Computed values

Within transition-state theory with Eckart tunneling on r²SCAN-D4//ωB97X-D3(BJ), the gas-phase reaction Mo(CO)5 + cyclo[NHSiH2NHSiH2] → MoH(cyclo[NSiH2NHSiH2])(CO)5 (second reactant: a molecular model of a silazane ring of two Si; surface modeled: silicon nitride) (remark: not checked against measurements; a structure keeps a stray imaginary mode) is found to have a log10 of the rate constant in cm³ molecule⁻¹ s⁻¹ (100 °C, high-pressure limit) of -25.6, a log10 of the rate constant in cm³ molecule⁻¹ s⁻¹ (200 °C, high-pressure limit) of -23.3, a log10 of the rate constant in cm³ molecule⁻¹ s⁻¹ (300 °C, high-pressure limit) of -21.8 and a log10 of the rate constant in cm³ molecule⁻¹ s⁻¹ (400 °C, high-pressure limit) of -20.7.

Within HSE06, a substitutional As impurity at the In site (As(In)) in indium(III) phosphide (minimum-energy configuration at every charge state) is found to have an isotropic principal value of the elastic dipole (positive if it expands the crystal) (charge +2, Fermi level at the valence band top) of -2.2 eV.

the gas-phase dissociation MgI2 → MgI + I was studied in B2GP-PLYP-D3(BJ)//ωB97X-D3(BJ) (remark: not checked against measurements), where its bond dissociation energy at 0 K equals 3.33 eV.

An F atom (bonded to Ta, and to Si of the surface) of intact adsorbed TaF5 on bare Si(100) in the p(2×2) buckled-dimer reconstruction (coverage = 0.85/nm2) was studied in r²SCAN+rVV10 (remark: partly dissociated, with a bond stretched by over 18%), where its bond length F-Ta equals 2.33 Å, its bond length F-Si (to the surface) equals 1.71 Å and its height above the adsorbate-free surface's top heavy atom equals 1.3 Å.

Within harmonic transition-state theory on optB88-vdW//rev-vdW-DF2, the reaction SiH4* → SiH3* + H* on Rh(111) precovered with 4.0 Cl per nm² (1.01 nm² cell) (remark: the same calculation in rev-vdW-DF2 missed its lab check on clean surfaces' barriers; any barrier to entering the layer is left out; no saddle was found on the path; further bonds break past the saddle) is found to have a log10 of the reaction probability per collision from the gas (300 °C, if the layer doesn't block it) of 0.0.

The reaction Ti(NMe2)4 → C8H23N4Ti* + H* (by C-H scission; Ti(NMe2)4 = tetrakis(dimethylamido)titanium) on clean copper (111) surface (cell footprint 0.88 nm²) was studied in RPBE//r²SCAN+rVV10 (remark: not checked against measurements), where its reaction energy (from the separated reactants to the adsorbed products) equals 2.62 eV.

The reaction Mo(CO)6 → Mo(CO)5* + CO at a full inhibitor layer of acetylacetone (enol) (bound by Hacac + OH* → C5H7O2* + H2O; 3.6 per nm²) on a-Al2O3 with an OH site density of 7.2 sites/nm² (surface cell area 1.11 nm², p = 10 Pa) was studied in transition-state theory on optB88-vdW//r²SCAN+rVV10 (remark: not checked against measurements; a surface atom is drawn up, over an unknown barrier; an unconfirmed saddle; one patch of a glass that a learned potential made; the slab has a lower form; with estimated vibrations), where its log10 of the net rate per site in s⁻¹, ignoring competing reactions (150 °C) equals -14.5, its log10 of the net rate per site in s⁻¹, ignoring competing reactions (250 °C) equals -11.7 and its log10 of the net rate per site in s⁻¹, ignoring competing reactions (350 °C) equals -9.7.

Within transition-state theory on optB88-vdW//r²SCAN+rVV10, the reaction O-H* + GeH4 → O-GeH3* + H2 on methylated a-SiO2 representing SiOCH, with surface densities of 2.8 nm⁻² for Si-CH3 and 1.4 nm⁻² for OH (surface cell area 1.45 nm², p = 10 Pa) (remark: not checked against measurements; one patch of a glass that a learned potential made; the slab may have a lower form) is found to have a Arrhenius activation energy of desorption of the gaseous product (250 °C) of 0.00 eV and a log10 of the rate constant of desorption of the gaseous product in s⁻¹ (250 °C) of 12.2.

Within HSE06, substitutional N at the O site in a-InGaZnO with In:Ga:Zn = 3:2:1 (oxygen position formerly bound to gallium (2.00 Å) and indium (2.15, 2.17, 2.23 Å), electron chemical potential at the CBM, atomic references ½N2 and ½O2) (remark: a learned potential made the glass; not checked against measurements, and a related check on crystals missed; one site in one model) is found to have a formation energy (charge +1) of 5.80 eV and a formation energy (charge -1) of 4.25 eV.

Within HSE06 ΔSCF, a C atom (bonded to 3 C at 1.63 to 1.64 Å and 1 Cl at 1.79 Å; bonded to the added Cl; 0.9 Å into the 4H-SiC from the interface at the Si face (0001) of 4H-SiC) at a C dangling bond (backed by three C, a C on a Si site of the top layer) with added Cl (charge 0; at the interface at the Si face (0001) of 4H-SiC) in a stack of 4H-SiC with SiO2 films on its polar faces (model 4) (remark: atoms' shifts narrowly missed their lab check; one small model of the interface) is found to have a core-level C 1s binding-energy shift (relative to the mean line inside the 4H-SiC without the defect) of 4.13 eV.

thiophene adsorbed on TiN(111), with a full layer of O in the places of the next N, and H on one O in three (molecularly adsorbed at 1.08 per nm²) was studied in r²SCAN+rVV10 (remark: an idealized termination), where its shortest nonbonded distance from adsorbate C to surface H equals 2.10 Å.

the reaction N2O* → NO* + N* on Co(0001) was studied in r²SCAN+rVV10//rev-vdW-DF2 (remark: the same calculation in rev-vdW-DF2 missed its lab check), where its activation barrier from the adsorbed reactant equals 0.68 eV and its energy of the transition state relative to the gas-phase reactant equals -0.25 eV.